DFT results

amorphous In-Ga-O with In:Ga = 1:1, O atom (bonded to 3 In and 1 Ga at 1.85 to 2.43 Å), defect-free, quenched sample 4 by DFT (r2SCAN) (remark: such values missed their lab check; a learned potential made the glass) -> ¹⁷O quadrupole coupling constant (C_Q) -3.02 MHz, quadrupolar asymmetry parameter η$_Q$ 0.74
electron-induced ion-pair dissociation of gaseous ZrF$_4$(CO) into CO⁺ and ZrF$_4$⁻ by B2GP-PLYP-D3(BJ)//ωB97X-D3(BJ) (remark: not checked against measurements) -> thermochemical reaction threshold ΔE(0 K) 13.79 eV
CH$_3$CH$_2$CH_ads → CH$_3$CH$_2$C_ads + H_ads on aluminum-terminated RuAl(100) by optB88-vdW//rev-vdW-DF2 (remark: not checked against measurements) -> surface reaction energy ΔE, each adsorbate in its own cell 0.73 eV
amorphous In-Zn-O with In:Zn = 1:1, Zn atom (with a share of the trapped electrons; neighbours O at 2.02, 2.02 and 2.05 Å; nearest metal In at 2.71 Å; 1.7 Å from the defect) at an O vacancy (charge 0; the missing O was bonded to 2 In and 3 Zn; nearest metals Zn at 1.7 Å, In at 2.0 Å, Zn at 2.2 Å, Zn at 2.6 Å and In at 2.6 Å) by HSE06 on r2SCAN geometries (remark: such values missed their lab check; a learned potential made the glass) -> electric quadrupole interaction constant C_Q(⁶⁷Zn) 14.9 MHz, quadrupolar asymmetry parameter η$_Q$ 0.67
amorphous InGaZnO$_4$ with a low mass density of 4.75 g cm⁻³, Ga atom (neighbours O at 1.84, 1.88 and 1.92 Å; H at 1.53 Å; nearest metal In at 2.99 Å; 1.53 Å from the defect) at an O vacancy holding one H (charge -1; as H on metal; the missing O was bonded to 1 In, 1 Ga and 1 Zn; nearest metals In at 2.0 Å, Zn at 2.0 Å, Ga at 2.0 Å, Ga at 3.0 Å and Zn at 3.7 Å) by HSE06 ΔSCF on r2SCAN geometries (remark: not checked against measurements; a learned potential made the glass; it may ionize in a larger cell; metals trap two of the electrons, and in HSE06 such forms are almost never as stable as charge +1; without the cell's charged background, about 0.2 eV higher per unit of positive charge) -> Ga 2p XPS binding energy shift vs. the mean over Ga atoms in the defect-free film -0.38 eV
amorphous Si3N4 with 4.3 NH2 and 4.3 NH per nm², N atom (bonded to 2 C and Sn, and to Si of the surface) of intact adsorbed Sn(NMe2)4, coverage 0.86 per nm² by r2SCAN on r2SCAN+rVV10 geometries (remark: one small patch, and a learned potential made the glass; the surface is metastable, as it has a lower form; partly dissociated, with a bond stretched by over 18%; a bond of the surface opens) -> initial-state Bader charge of N (no core hole) -1.49 e, Q$_{Bader}$ of N (final state, incl. core-hole charge) -1.32 e, adsorbate Bader electron gain in the core-hole state (overstates charge transfer) 0.19
the reaction RhCl3* + Si* → RhCl2* + SiCl* on Rh(111) by harmonic transition-state theory on RPBE//rev-vdW-DF2 (remark: the barrier may be too low, as DFT didn't follow the whole path) -> log₁₀(k$_1$/s⁻¹), forward step, per site with θ = 1 for each adsorbed reactant, T = 200 °C 13.0, log₁₀(k$_1$/s⁻¹), forward step, per site with θ = 1 for each adsorbed reactant, T = 300 °C 12.8, log₁₀(k$_1$/s⁻¹), forward step, per site with θ = 1 for each adsorbed reactant, T = 400 °C 12.6, log10 of the site-normalized backward rate constant in s⁻¹ at unit coverages, 300 °C 6.4
Ge(110) surface with its remaining dangling bonds terminated by H, reaction SiH2Cl2(g) → SiH2Cl* + Cl* (dissociative adsorption) at two bonded surface atoms (bare Ge and bare Ge), 1.36 nm² cell by transition-state theory on HSE06-D3(BJ)//r2SCAN+rVV10 with a ωB97M-V cluster correction (remark: r2SCAN+rVV10 missed its lab check on barriers) -> log10 of the gas-surface reaction rate in s⁻¹ per free site at a reactant gas pressure of 1 Torr and 300 °C -0.1, log10 of the gas-surface reaction rate in s⁻¹ per free site at a reactant gas pressure of 1 Torr and 400 °C 0.1, log10 of the gas-surface reaction rate in s⁻¹ per free site at a reactant gas pressure of 1 Torr and 500 °C 0.2, log10[k(300 °C)/s⁻¹], starting from the adsorbed state 7.0, log10[k(400 °C)/s⁻¹], starting from the adsorbed state 7.6, log10[k(500 °C)/s⁻¹], starting from the adsorbed state 8.1